## vacant O site near the boundary between non-crystalline La2O3 and non-crystalline SiO2, 1.2 Å into the amorphous SiO2 from interface 1, total charge 0, reaction: Si-Si + a free H atom → Si• + H-Si, or a bridge of H
RPBE results
remark: one path at one site in one model; may include a change elsewhere in the stack; the start is hardly a minimum; not checked against measurements
energy of the initial state relative to the neutral site alone and a free H atom: -0.03 eV

## O vacancy near the interface of SiO2 on Si0.5Ge0.5(001) strained to Si, 5.7 Å into the amorphous SiO2 from interface 1, total charge 0, reaction: Si-Si + a free H atom → Si• + H-Si, or a bridge of H
LC-ωPBE results
remark: one path at one site in one model; not checked against measurements
energy of the initial state relative to the neutral site alone and a free H atom: 0.02 eV
energy of the transition state relative to the neutral site alone and a free H atom: 0.07 eV
energy of the final state relative to the neutral site alone and a free H atom: -2.26 eV